HfTa3N4 [P-6m2, hexagonal], start: r²SCAN by G₀W₀@r²SCAN => τe at 2 eV (G₀W₀) 11.2 fs, electron λ_inel (2 eV, G₀W₀) 5.0 nm, G0W0 hole lifetime at 2 eV 1.7 fs, hole λ_inel (2 eV, G₀W₀) 0.8 nm, electron λ_inel (5 eV, G₀W₀) 1.0 nm
Cu4Te3 [R-3m, rhombohedral], start: r²SCAN by G₀W₀@r²SCAN => τe at 2 eV (G₀W₀) 16.9 fs, electron λ_inel (2 eV, G₀W₀) 6.5 nm, G0W0 hole lifetime at 2 eV 4.0 fs, hole λ_inel (2 eV, G₀W₀) 0.5 nm, electron λ_inel (5 eV, G₀W₀) 1.6 nm
Hf2Ge3 [Pmmn, orthorhombic], start: r²SCAN by G₀W₀@r²SCAN => τe at 2 eV (G₀W₀) 12.9 fs, electron λ_inel (2 eV, G₀W₀) 6.0 nm, G0W0 hole lifetime at 2 eV 12.5 fs, hole λ_inel (2 eV, G₀W₀) 5.4 nm, electron λ_inel (5 eV, G₀W₀) 1.0 nm
GeTe3 [P4/mmm] by G₀W₀@r²SCAN => τe at 2 eV (G₀W₀) 10.8 fs, electron λ_inel (2 eV, G₀W₀) 15.8 nm, electron λ_inel (5 eV, G₀W₀) 2.8 nm, G0W0 hole lifetime at 2 eV 9.4 fs, hole λ_inel (2 eV, G₀W₀) 9.2 nm
Bi2SbTe [R-3m] by G₀W₀@r²SCAN => τe at 2 eV (G₀W₀) 6.1 fs, electron λ_inel (2 eV, G₀W₀) 7.8 nm, electron λ_inel (5 eV, G₀W₀) 2.5 nm, G0W0 hole lifetime at 2 eV 10.0 fs, hole λ_inel (2 eV, G₀W₀) 12.0 nm
HgGeTe [P3m1, trigonal] by G₀W₀@r²SCAN => τe at 2 eV (G₀W₀) 8.2 fs, electron λ_inel (2 eV, G₀W₀) 8.0 nm, electron λ_inel (5 eV, G₀W₀) 2.2 nm, G0W0 hole lifetime at 2 eV 10.8 fs, hole λ_inel (2 eV, G₀W₀) 8.1 nm
Cu5Te4 [P4mm], start: r²SCAN by G₀W₀@r²SCAN => τe at 2 eV (G₀W₀) 13.3 fs, electron λ_inel (2 eV, G₀W₀) 9.9 nm, G0W0 hole lifetime at 2 eV 4.7 fs, hole λ_inel (2 eV, G₀W₀) 0.7 nm, electron λ_inel (5 eV, G₀W₀) 1.6 nm
TiWO4 [C2/m, monoclinic], start: r²SCAN by G₀W₀@r²SCAN => τe at 2 eV (G₀W₀) 1.1 fs, electron λ_inel (2 eV, G₀W₀) 0.2 nm, G0W0 hole lifetime at 2 eV 2.3 fs, hole λ_inel (2 eV, G₀W₀) 0.4 nm, electron λ_inel (5 eV, G₀W₀) 0.2 nm
W3Al [Fm-3m, cubic] by G₀W₀@r²SCAN => τe at 2 eV (G₀W₀) 10.1 fs, electron λ_inel (2 eV, G₀W₀) 5.2 nm, electron λ_inel (5 eV, G₀W₀) 1.2 nm, G0W0 hole lifetime at 2 eV 5.4 fs, hole λ_inel (2 eV, G₀W₀) 2.0 nm
Cu3Sn4 [R-3m, rhombohedral], start: r²SCAN by G₀W₀@r²SCAN => τe at 2 eV (G₀W₀) 12.8 fs, electron λ_inel (2 eV, G₀W₀) 15.2 nm, G0W0 hole lifetime at 2 eV 17.3 fs, hole λ_inel (2 eV, G₀W₀) 13.0 nm, electron λ_inel (5 eV, G₀W₀) 2.6 nm
orthorhombic NiGe by G₀W₀@r²SCAN => τe at 2 eV (G₀W₀) 9.1 fs, electron λ_inel (2 eV, G₀W₀) 7.4 nm, electron λ_inel (5 eV, G₀W₀) 1.7 nm, G0W0 hole lifetime at 2 eV 9.4 fs, hole λ_inel (2 eV, G₀W₀) 1.0 nm
PtAg4 [I4/m, tetragonal] by G₀W₀@r²SCAN => τe at 2 eV (G₀W₀) 11.9 fs, electron λ_inel (2 eV, G₀W₀) 16.2 nm, electron λ_inel (5 eV, G₀W₀) 3.1 nm, G0W0 hole lifetime at 2 eV 6.3 fs, hole λ_inel (2 eV, G₀W₀) 1.2 nm
ScTe [R-3m, rhombohedral] by G₀W₀@r²SCAN => τe at 2 eV (G₀W₀) 1.7 fs, electron λ_inel (2 eV, G₀W₀) 0.4 nm, electron λ_inel (5 eV, G₀W₀) 0.5 nm, G0W0 hole lifetime at 2 eV 13.4 fs, hole λ_inel (2 eV, G₀W₀) 6.4 nm
Au4Sn [R-3m, rhombohedral], start: r²SCAN by G₀W₀@r²SCAN => τe at 2 eV (G₀W₀) 16.3 fs, electron λ_inel (2 eV, G₀W₀) 16.0 nm, G0W0 hole lifetime at 2 eV 21.9 fs, hole λ_inel (2 eV, G₀W₀) 20.3 nm, electron λ_inel (5 eV, G₀W₀) 3.8 nm
AgGa3 [R-3m, rhombohedral] by G₀W₀@r²SCAN => τe at 2 eV (G₀W₀) 13.3 fs, electron λ_inel (2 eV, G₀W₀) 16.6 nm, electron λ_inel (5 eV, G₀W₀) 4.0 nm, G0W0 hole lifetime at 2 eV 12.4 fs, hole λ_inel (2 eV, G₀W₀) 13.3 nm
Sn4SbTe7 [P-3m1, trigonal] by G₀W₀@r²SCAN => τe at 2 eV (G₀W₀) 14.3 fs, electron λ_inel (2 eV, G₀W₀) 4.5 nm, electron λ_inel (5 eV, G₀W₀) 1.5 nm, G0W0 hole lifetime at 2 eV 5.5 fs, hole λ_inel (2 eV, G₀W₀) 3.6 nm
Cu3Se4 [P-3m1, trigonal], start: r²SCAN by G₀W₀@r²SCAN => τe at 2 eV (G₀W₀) 2.2 fs, electron λ_inel (2 eV, G₀W₀) 1.1 nm, G0W0 hole lifetime at 2 eV 3.7 fs, hole λ_inel (2 eV, G₀W₀) 0.9 nm, electron λ_inel (5 eV, G₀W₀) 1.9 nm
PtSi2 [P4/mmm, tetragonal] by G₀W₀@r²SCAN => τe at 2 eV (G₀W₀) 8.3 fs, electron λ_inel (2 eV, G₀W₀) 8.3 nm, electron λ_inel (5 eV, G₀W₀) 2.3 nm, G0W0 hole lifetime at 2 eV 14.6 fs, hole λ_inel (2 eV, G₀W₀) 7.1 nm
Rh2Si [Fm-3m, cubic] by G₀W₀@r²SCAN => τe at 2 eV (G₀W₀) 8.2 fs, electron λ_inel (2 eV, G₀W₀) 6.5 nm, electron λ_inel (5 eV, G₀W₀) 2.4 nm, G0W0 hole lifetime at 2 eV 3.0 fs, hole λ_inel (2 eV, G₀W₀) 1.0 nm
MgCuSi [P63/mmc, hexagonal] by G₀W₀@r²SCAN => τe at 2 eV (G₀W₀) 11.3 fs, electron λ_inel (2 eV, G₀W₀) 9.7 nm, electron λ_inel (5 eV, G₀W₀) 2.3 nm, G0W0 hole lifetime at 2 eV 8.0 fs, hole λ_inel (2 eV, G₀W₀) 6.1 nm
η-Ti4Zn2N by G₀W₀@r²SCAN => τe at 2 eV (G₀W₀) 3.8 fs, electron λ_inel (2 eV, G₀W₀) 0.6 nm, electron λ_inel (5 eV, G₀W₀) 0.2 nm, G0W0 hole lifetime at 2 eV 2.9 fs, hole λ_inel (2 eV, G₀W₀) 0.5 nm
TaBeB [C2/m, monoclinic], start: r²SCAN by G₀W₀@r²SCAN => τe at 2 eV (G₀W₀) 26.6 fs, electron λ_inel (2 eV, G₀W₀) 15.8 nm, G0W0 hole lifetime at 2 eV 28.5 fs, hole λ_inel (2 eV, G₀W₀) 9.8 nm, electron λ_inel (5 eV, G₀W₀) 1.7 nm
In6Sn5 [I4/mmm, tetragonal], start: r²SCAN by G₀W₀@r²SCAN => τe at 2 eV (G₀W₀) 11.1 fs, electron λ_inel (2 eV, G₀W₀) 13.5 nm, G0W0 hole lifetime at 2 eV 7.8 fs, hole λ_inel (2 eV, G₀W₀) 7.4 nm, electron λ_inel (5 eV, G₀W₀) 2.6 nm
YZr3S6 [C2/m, monoclinic], start: r²SCAN by G₀W₀@r²SCAN => τe at 2 eV (G₀W₀) 2.7 fs, electron λ_inel (2 eV, G₀W₀) 0.8 nm, electron λ_inel (5 eV, G₀W₀) 0.5 nm
HfZrN2 [P63/mmc, hexagonal] by G₀W₀@r²SCAN => τe at 2 eV (G₀W₀) 12.2 fs, electron λ_inel (2 eV, G₀W₀) 6.6 nm, electron λ_inel (5 eV, G₀W₀) 0.8 nm, G0W0 hole lifetime at 2 eV 5.1 fs, hole λ_inel (2 eV, G₀W₀) 3.4 nm
SrPtAg4 [P-6m2, hexagonal], start: r²SCAN by G₀W₀@r²SCAN => τe at 2 eV (G₀W₀) 6.9 fs, electron λ_inel (2 eV, G₀W₀) 4.7 nm, G0W0 hole lifetime at 2 eV 16.3 fs, hole λ_inel (2 eV, G₀W₀) 2.5 nm, electron λ_inel (5 eV, G₀W₀) 1.1 nm
CrB-type NiB by G₀W₀@r²SCAN => τe at 2 eV (G₀W₀) 7.8 fs, electron λ_inel (2 eV, G₀W₀) 3.6 nm, electron λ_inel (5 eV, G₀W₀) 1.6 nm, G0W0 hole lifetime at 2 eV 8.9 fs, hole λ_inel (2 eV, G₀W₀) 1.3 nm
Li2In3Ge3 [Imm2, orthorhombic], start: r²SCAN by G₀W₀@r²SCAN => τe at 2 eV (G₀W₀) 24.2 fs, electron λ_inel (2 eV, G₀W₀) 13.8 nm, G0W0 hole lifetime at 2 eV 3.1 fs, hole λ_inel (2 eV, G₀W₀) 1.7 nm, electron λ_inel (5 eV, G₀W₀) 1.9 nm
TlBiSe2 [P4/mmm, tetragonal] by G₀W₀@r²SCAN => τe at 2 eV (G₀W₀) 4.8 fs, electron λ_inel (2 eV, G₀W₀) 6.9 nm, electron λ_inel (5 eV, G₀W₀) 1.8 nm, G0W0 hole lifetime at 2 eV 7.1 fs, hole λ_inel (2 eV, G₀W₀) 4.2 nm
nickeline (NiAs) [P63/mmc] by G₀W₀@r²SCAN => τe at 2 eV (G₀W₀) 6.0 fs, electron λ_inel (2 eV, G₀W₀) 5.2 nm, electron λ_inel (5 eV, G₀W₀) 3.0 nm, G0W0 hole lifetime at 2 eV 5.4 fs, hole λ_inel (2 eV, G₀W₀) 0.8 nm
InGa3 [Pm-3m, cubic] by G₀W₀@r²SCAN => τe at 2 eV (G₀W₀) 14.9 fs, electron λ_inel (2 eV, G₀W₀) 24.3 nm, electron λ_inel (5 eV, G₀W₀) 4.4 nm, G0W0 hole lifetime at 2 eV 10.9 fs, hole λ_inel (2 eV, G₀W₀) 15.6 nm
AgZn2Al [R-3m] by G₀W₀@r²SCAN => τe at 2 eV (G₀W₀) 14.8 fs, electron λ_inel (2 eV, G₀W₀) 19.6 nm, electron λ_inel (5 eV, G₀W₀) 4.3 nm, G0W0 hole lifetime at 2 eV 11.6 fs, hole λ_inel (2 eV, G₀W₀) 14.8 nm